Simulation summary

Hf3Ti2W [Cmmm] | PET-MAD-S 1.6 (machine-learned potential) (remark: doubtful: the cell and its end members may not have kept one structure) | energy of mixing from Ti5W and Hf5W in the Cmmm structure: 37.75 meV/atom